Calculations on orthorhombic B2LuRe (Pnma) with r2SCAN, from the Fermi surface yield an average plasma frequency of 1.18 eV.
Calculations on Th3Tc2Ge3 (Cmcm) with r2SCAN, from the Fermi surface yield an average plasma frequency of 1.65 eV.
With r2SCAN+rVV10, from the Fermi surface, we obtain for hexagonal PrPtSb (P6_3mc) an average plasma frequency of 2.27 eV.
With r2SCAN, from the Fermi surface, we obtain for Y3Ni2Ge3 (Cmcm) an average plasma frequency of 2.68 eV.
Calculations on tetragonal AuBi2La (P4/nmm) with r2SCAN+rVV10, from the Fermi surface yield an average plasma frequency of 4.44 eV.
Calculations on tetragonal In2Pd (I4/mcm) with r2SCAN+rVV10, from the Fermi surface yield an average plasma frequency of 6.68 eV.
With r2SCAN, from the Fermi surface, we obtain for tetragonal Fe2GePd (P4/mmm) an average plasma frequency of 5.82 eV.
With r2SCAN, from the Fermi surface, we obtain for Mn2Cu4GaAl (R-3m) an average plasma frequency of 6.86 eV.
With r2SCAN+rVV10, from the Fermi surface, we obtain for trigonal NbSeTe (P3m1) an average plasma frequency of 3.72 eV.
With r2SCAN+rVV10, from the Fermi surface, we obtain for orthorhombic Br2Sr7Tl6 (Cmmm) an average plasma frequency of 4.08 eV.
Calculations on antiperovskite Mn3PdN (Pm-3m) with r2SCAN, from the Fermi surface yield an average plasma frequency of 3.06 eV.
Calculations on tetragonal Nb4NiSi (P4/mcc) with r2SCAN, from the Fermi surface yield an average plasma frequency of 2.66 eV.
Calculations on tetragonal RuSc3 (I-42m) with PBEsol, from the Fermi surface yield an average plasma frequency of 1.44 eV.
With r2SCAN, from the Fermi surface, we obtain for rhombohedral BiNbS2 (R3m) an average plasma frequency of 5.03 eV.
Calculations on MAX-phase GaNTi2 with r2SCAN, from the Fermi surface yield an average plasma frequency of 3.81 eV.
With r2SCAN, from the Fermi surface, we obtain for triclinic Ni11P5 (P1) an average plasma frequency of 2.57 eV.
Calculations on MgHfBi (P4/nmm) with r2SCAN, from the Fermi surface yield an average plasma frequency of 3.66 eV.
Calculations on tetragonal Cu3Fe (P4/mmm) with r2SCAN, from the Fermi surface yield an average plasma frequency of 4.10 eV.
Calculations on monoclinic CFe2Ge2Lu2 (C2/m) with r2SCAN, from the Fermi surface yield an average plasma frequency of 2.24 eV.
Calculations on tetragonal MnFeAs (P4/nmm) with r2SCAN, from the Fermi surface yield an average plasma frequency of 0.87 eV.
With r2SCAN, from the Fermi surface, we obtain for triclinic B6Rh2Ru4Ta3 (P1) an average plasma frequency of 1.58 eV.
Calculations on tetragonal IrNSr (P4/mmm) with r2SCAN, from the Fermi surface yield an average plasma frequency of 5.94 eV.
With r2SCAN+rVV10, from the Fermi surface, we obtain for tetragonal LuMgPb (I4/mmm) an average plasma frequency of 3.14 eV.
Calculations on tetragonal CMo2Ta (I4/mmm) with r2SCAN, from the Fermi surface yield an average plasma frequency of 6.71 eV.